First-principles data

Hg2Sb3Br [C2/c] by DFT-HSE06 -> calculated minimum vertical gap between the valence and conduction bands 1.46 eV
NbCsI6 [F-43m] by DFT-r2SCAN -> (S²σ)_max for electron doping along the highest-PF axis (CRTA, τ = 10 fs, T = 600 K) 29.2 μW/(cm K²), peak thermoelectric power factor (PF) for holes along the most favourable axis at 600 K with a constant relaxation time of 10 fs 38.5 μW/(cm K²), electron conductivity effective mass at n = 10²¹ cm⁻³ and 600 K 1.89 m0, m*_cond (p = 10²¹ cm⁻³, T = 600 K) 1.46 m0, n-type Fermi surface complexity factor Nv*K* (10²¹ cm⁻³, 600 K) 1.5
V2ZrH3 [R-3m], element: H by r2SCAN, harmonic -> square root of the one-axis MSD of hydrogen atoms at 298 K calculated with the r²SCAN functional 0.128 Å
LaAu2Al2 [P4/nmm] by DFT-r2SCAN -> frequency of the lowest-lying optical mode 55 cm^-1, maximum zone-center phonon frequency without the nonanalytic correction 301 cm^-1, La vibrational wavenumber (in phase with its own images) 97 cm^-1
GeBr3Cl [P63mc] by rev-vdW-DF2 -> volume 33.6 Å^3/atom
Nb3Ag2TeS6 [Amm2] by DFT-r2SCAN -> minimum plasma energy over polarizations 1.75 eV, total solar absorptance of a smooth, flat surface 64 %, plasmonic figure of merit −ε′/ε″ at 633 nm 0.00, R(633 nm) 38 %, visible light transmission (VLT) at 10 nm film thickness 37 %, reflectance contrast between polarisations at 633 nm 11 points
Ga2MgI4 [C2/m] by r2SCAN+rVV10 -> volume 33.5 Å^3/atom
AgBi2O2I3 [I4/mmm] by r2SCAN+rVV10 -> net magnetic moment μ 0.00 μB/atom